Simulation summary

LaRhAgGa2 (space group P4/nmm)
functional: hybrid DFT (HSE06)
remark: doubtful: it includes the strain energy of another functional's geometry
formation energy: -0.71 eV per atom

Ta4GaC3 (space group P63/mmc)
functional: DFT (PBEsol)
bulk modulus: 255 GPa

Co2Pd6Ni (space group Fmmm), (100) surface, 7.6 Å film
functional: DFT (LDA)
remark: doubtful: it includes the strain energy of another functional's geometry
surface energy: 2.43 J/m²

AuAlS2 (space group P2/c), (110) surface, 9.4 Å film
functional: DFT (PBEsol)
electron affinity: 5.05 eV

PtCu3 (space group Pm-3m), Ca dopant on a Cu site (Ca_Cu), 1 in every 24 substituted
functional: optPBE-vdW
density of states within about 0.4 eV of the Fermi level: 0.366 states/eV per atom

Nb2Sn3S6Se4 (space group Cm), sheet, thickness of 2 layers
functional: TASK
remark: doubtful
electron affinity: 5.36 eV

beta-Pu2O3, (0001)-oriented surface, film thickness 11.7 Å
functional: DFT (r2SCAN)
largest spin moment on one atom: 4.978 μB

Ni3Sn2Sb (space group Cmcm)
functional: r²SCAN+rVV10
volume: 16.8 Å³ per atom

Ga2Al4N5P (space group P3m1), neutral N interstitial, 36-atom cell
functional: vdW-DF2
density of states within about 0.4 eV of the Fermi level: 0.084 states/eV per atom

GaAlSb2 (space group I-42d)
functional: DFT (PBEsol)
bulk modulus: 53 GPa

SrMg2Sn2 (space group P4/nmm), neutral Sr self-interstitial (Sr_i), supercell size: 30 atoms, reference: pure elements
functional: DFT (PBEsol)
formation energy: 1.77 eV

SrZrGeO5 (space group C2/c), neutral Li in an interstitial position (Li_i), periodic cell with 32 atoms
functional: DFT (r2SCAN)
calculated widest gap near the Fermi level: 4.323 eV
calculated gap between filled and empty levels: 0.000 eV

H3CuZnO3Cl (space group P21/m), neutral H interstitial, 36-atom cell
functional: MS1
calculated widest gap near the Fermi level: 0.661 eV
calculated gap between filled and empty levels: 0.000 eV

WPt6Cu (space group P4/mmm), Co dopant on a Pt site (Co_Pt) (next to 4 Cu and 8 Pt), 1 in every 24 substituted
functional: hybrid DFT (HSE06)
density of states within about 0.4 eV of the Fermi level: 0.375 states/eV per atom
spin polarisation near the Fermi level: -6.29 %
net spin moment of the cell: 3.124 μB
largest spin moment on one atom: 2.568 μB

MgZr2Mo (space group P4/mmm), (110)-oriented surface, film thickness 7.2 Å
functional: HSE12s
density of states within about 0.2 eV of the Fermi level: 1.005 states/eV per atom

CrTe2I (space group C2/m)
functional: r²SCAN+D3(BJ)
hole mass (harmonic mean over directions): 0.324 m_e
largest spin moment on one atom: 3.290 μB